First-principles data

r2SCAN+rVV10 gives the band of the antisymmetric deformation of CH3 bonded to N (mixed with the umbrella of CH3 bonded to N; the lower in wavenumber of 2 such; 2 modes per cell) at the reacting site after the step SiMe3(NMe2) → SiMe3* + NMe2* on bare AlN(10-10) (0.9 nm² cell) (remark: the product may have lower forms) a harmonic wavenumber of the band's lowest mode of 1424 cm-1 and a harmonic wavenumber of the band's highest mode of 1433 cm-1.
HSE06 + transition-state theory with r2SCAN prefactors predicts that H interstitial in an amorphous In-Zn mixed oxide (In:Zn = 1:5 by moles of metal) (150-atom cell, configuration 2) (remark: a learned potential made the glass; the activation energy is too high, to judge by measurements) has a log10 of the defect's diffusivity in cm²/s (charge +1, at 100 °C) of -18.1, a log10 of the defect's diffusivity in cm²/s (charge +1, at 200 °C) of -14.6, a log10 of the defect's diffusivity in cm²/s (charge +1, at 300 °C) of -12.3 and a log10 of the defect's diffusivity in cm²/s (charge +1, at 400 °C) of -10.7.